First-principles data

Mg2TiSiO6 (R3) / DFT-PBE (remark: doubtful) / hole effective mass (harmonic mean over directions) 1.772 mₑ
AlB3P4 (P-43m), under uniaxial strain of +1.5% in the [111] direction / MACE-MPA-0 (machine-learned potential) / strain-induced change in total energy 1.695 meV/atom / stress along the uniaxial loading direction (positive for tension) 2.718 GPa
Ba8NBi4F (C2/m), under uniaxial strain of -0.5% in the [001] direction / DFT (LDA) / longest Bi bond length in the first coordination shell 3.836 angstrom / mean transverse strain ε_trans 0.105 %
Na2AgCuO4 (Amm2) / DFT-PBE / lattice constant a 5.664 angstrom / b-axis lattice constant 3.737 angstrom / lattice constant c 11.14 angstrom / volumetric mass density 3.962 g/cm^3 / average nearest-neighbor distance 2.011 angstrom / shortest Na–neighbor distance in the first coordination shell 2.352 angstrom
InB2N3 (Cm) / DFT-PBE / electron band mass 0.54 mₑ
TiNb3C2N2 (P3m1), (0001)-plane biaxial strain: -0.5% / DFT (r2SCAN) / volume per atom 10.9 A^3/atom
Pb3CdTe4 (Imma) / MACE-MPA-0 (machine-learned potential) / formation energy -0.39 eV atom⁻¹
TiNiSi2 (P4/mmm), under uniaxial strain of +0.8% in the [001] direction / DFT-PBE / density of states N(E) averaged over approximately EF ± 0.2 eV 0.501 states/eV per atom / avg. Fermi velocity vF 4.157 10⁵ m/s / strain-induced change in total energy 0.495 meV/atom / stress along the uniaxial loading direction (positive for tension) 1.495 GPa